formula  symmetry  case  method  result
beta-BiI  -  +3% biaxial strain in the (001) plane  PBE+D3(BJ)  energy relative to the unstrained cell 8.303 meV/atom; mean in-plane stress, positive in tension 1.079 GPa
wolframite-type ScNbO4  P2/c  +2% biaxial strain in the (001) plane, other dimensions held  DFT (PBEsol)  energy relative to the unstrained cell 10.40 meV/atom; mean in-plane stress, positive in tension 7.436 GPa
In3N6ScY2  No. 5  +2.4% uniaxial strain along [001], other dimensions held  r2SCAN meta-GGA  energy relative to the unstrained cell 7.121 meV/atom; uniaxial stress, positive in tension 7.458 GPa
GaInO7Zn4  No. 194  +2.4% biaxial strain in the (0001) plane  PET-OMat-S (machine-learned potential)  energy relative to the unstrained cell 9.945 meV/atom; mean in-plane stress, positive in tension 5.161 GPa
As3Bi7  No. 8  -1% biaxial strain in the (010) plane  DFT (PBE)  energy relative to the unstrained cell 1.565 meV/atom; mean in-plane stress, positive in tension -0.537 GPa
ordered In0.6Al0.4P  No. 160  +2.4% biaxial strain in the (0001) plane, other dimensions held  GFN1-xTB (tight binding)  energy relative to the unstrained cell 13.00 meV/atom; mean in-plane stress, positive in tension 3.394 GPa
rutile NiF2  P42/mnm  -0.8% biaxial strain in the (001) plane  MACE-MPA-0 (machine-learned potential)  energy relative to the unstrained cell 0.666 meV/atom; mean in-plane stress, positive in tension -1.148 GPa
GeO6Si2  No. 5  +1.5% biaxial strain in the (001) plane  rigid-ion Morse (force field)  energy relative to the unstrained cell 1.346 meV/atom; mean in-plane stress, positive in tension 1.051 GPa
AsInNi6  No. 123  +2.4% biaxial strain in the (100) plane  MACE-MPA-0 (machine-learned potential)  energy relative to the unstrained cell 7.920 meV/atom; mean in-plane stress, positive in tension 3.897 GPa
BrFRb2  No. 127  -0.5% uniaxial strain along [100]  MACE-MPA-0 (machine-learned potential)  energy relative to the unstrained cell 0.067 meV/atom; uniaxial stress, positive in tension -0.138 GPa
GeN8Si2Sn3  No. 6  -1.5% uniaxial strain along [010]  DFT (PBE)  energy relative to the unstrained cell 3.025 meV/atom; uniaxial stress, positive in tension -4.573 GPa
Zr2In3Al3  P-4m2  +1.5% uniaxial strain along [001]  PET-OMAD-S (machine-learned potential)  energy relative to the unstrained cell 0.741 meV/atom; uniaxial stress, positive in tension 0.727 GPa
HfZrN2  C2/m  +3% uniaxial strain along [100], other dimensions held  PET-OMAD-S (machine-learned potential)  energy relative to the unstrained cell 12.18 meV/atom; uniaxial stress, positive in tension 10.86 GPa
ordered AlSe0.5S0.5  -  freestanding sheet, +2% biaxial strain in its plane  DFT-LDA  energy relative to the unstrained cell 7.137 meV/atom; mean in-plane stress, positive in tension 1.960 N/m
OsPTi  No. 189  -1% biaxial strain in the (10-10) plane  PET-OMat-S (machine-learned potential)  energy relative to the unstrained cell 3.693 meV/atom; mean in-plane stress, positive in tension -4.221 GPa
NiPt  No. 166  +2.4% uniaxial strain along [0001], other dimensions held  MACE-MPA-0 (machine-learned potential)  energy relative to the unstrained cell 8.082 meV/atom; uniaxial stress, positive in tension 7.587 GPa
C2CaO6Sr  No. 26  +1.5% biaxial strain in the (001) plane  DFT (PBE)  energy relative to the unstrained cell 1.641 meV/atom; mean in-plane stress, positive in tension 1.535 GPa
VAsO5  P-1  +3% biaxial strain in the (001) plane, other dimensions held  vdW-DF2  energy relative to the unstrained cell 9.839 meV/atom; mean in-plane stress, positive in tension 3.385 GPa
Pd5IrGeSi2  Amm2  -3% biaxial strain in the (010) plane  PET-OMAD-S (machine-learned potential)  energy relative to the unstrained cell 14.72 meV/atom; mean in-plane stress, positive in tension -5.820 GPa
Al3AsPSb  No. 156  +0.75% shear strain between [0001] and [11-20]  DFT (PBEsol)  energy relative to the unstrained cell 0.132 meV/atom; shear stress 0.236 GPa
GeSi3O8  C2  -2.4% uniaxial strain along [010]  SevenNet-l3i5+D3(BJ) (machine-learned potential)  energy relative to the unstrained cell 1.203 meV/atom; uniaxial stress, positive in tension -1.135 GPa
Cs2CuF6  No. 225  -4.5% biaxial strain in the (001) plane, other dimensions held  PET-OMat-S (machine-learned potential)  energy relative to the unstrained cell 9.140 meV/atom; mean in-plane stress, positive in tension -1.835 GPa
Zr2AlC MAX phase  P63/mmc  -2% biaxial strain in the (0001) plane  MACE-MPA-0 (machine-learned potential)  energy relative to the unstrained cell 11.66 meV/atom; mean in-plane stress, positive in tension -5.484 GPa
F2HK  No. 140  -1.2% biaxial strain in the (110) plane  DFT (PBE)  energy relative to the unstrained cell 0.751 meV/atom; mean in-plane stress, positive in tension -0.720 GPa
Mo3P  No. 121  -0.75% uniaxial strain along [001]  PET-OMat-S (machine-learned potential)  energy relative to the unstrained cell 0.606 meV/atom; uniaxial stress, positive in tension -1.851 GPa
tetragonal BaO3Ti  -  -0.5% uniaxial strain along [100]  DFT (PBE)  energy relative to the unstrained cell 0.189 meV/atom; uniaxial stress, positive in tension -0.906 GPa
zinc-blende BeSe  F-43m  +4.5% shear strain between [110] and [001]  PET-MAD-S 1.6 (machine-learned potential)  energy relative to the unstrained cell 7.918 meV/atom; shear stress 3.229 GPa
Cs2PtC2  P-3m1  -2.25% biaxial strain in the (10-10) plane, other dimensions held  r2SCAN meta-GGA  energy relative to the unstrained cell 16.77 meV/atom; mean in-plane stress, positive in tension -4.272 GPa
CdSSeZn  No. 25  +2% biaxial strain in the (010) plane, other dimensions held  SevenNet-l3i5 (machine-learned potential)  energy relative to the unstrained cell 7.369 meV/atom; mean in-plane stress, positive in tension 2.279 GPa
Ti8C5  R-3m  -1.5% uniaxial strain along [0001]  GFN1-xTB (tight binding)  energy relative to the unstrained cell 2.042 meV/atom; uniaxial stress, positive in tension -3.854 GPa
AgCl6Cs2In double perovskite  No. 225  +1% uniaxial strain along [111]  DFT (PBEsol)  energy relative to the unstrained cell 0.230 meV/atom; uniaxial stress, positive in tension 0.301 GPa
In3GaTe2Se2  P3m1  +2.4% biaxial strain in the (0001) plane, other dimensions held  PET-OMAD-S+D3(BJ) (machine-learned potential)  energy relative to the unstrained cell 8.542 meV/atom; mean in-plane stress, positive in tension 1.837 GPa